DFT results

r2SCAN meta-GGA run on Cu_Al at the Σ3 (112)[1-10] STGB in CsCl-type NiAl, one solute atom per 0.80 nm² (remark: not checked against measurements) finished: minimum segregation energy over all sites, relative to a substitutional site in bulk NiAl (negative if bound) = -0.35 eV